First-principles data

1. low quartz (silicon(IV) oxide), fluorine in an interstitial position complexed with hydrogen in an interstitial position, charge +1, spin 1/2, about C1 symmetry, nucleus: O with 2 Si at 1.60 to 1.63 Å, 2.45 Å from the atom with the most spin: HSE06 (remark: HSE06, which gave the structure, may spread the hole too far) isotropic hyperfine interaction with the oxygen-17 nucleus -0.65 MHz, b(¹⁷O) in A∥ = a + 2b -11.9 MHz, ¹⁷O quadrupole coupling constant -4.97 MHz, asymmetry parameter of the electric-field-gradient (EFG) tensor 0.61, net unpaired spin inside the atomic Voronoi polyhedron 0.063 electrons, s-orbital spin population in the atom's PAW sphere 0.001 electrons
2. monoclinic hafnium dioxide (P2_1/c), scandium on the hafnium site, charge 0, spin 1/2, about C1 symmetry, nucleus: O with 3 Hf at 2.03 to 2.16 Å, 2.77 Å from the atom with the most spin: r2SCAN on HSE06 geometries (remark: a lower, rearranged state exists; in a test radical the isotropic part was over 25% off the all-electron value) isotropic hyperfine interaction with the oxygen-17 nucleus -11.4 MHz, b(¹⁷O) in A∥ = a + 2b -11.5 MHz